{"compound": "BN", "space_group": "F-43m", "system": "B on N's site, charge +3, spin 1/2, about C1 symmetry, nucleus: B with 4 N at 1.54 to 1.55 Å, 3.53 Å from the atom with the most spin", "method": "r2SCAN on HSE06 geometries", "remark": "this charge is never the stable one; in a test radical the isotropic part was over 25% off the all-electron value", "isotropic component of the boron-11 hyperfine interaction [MHz]": 19.0, "dipolar hyperfine coupling T of ¹¹B (A∥ = a_iso + 2T) [MHz]": 4.23}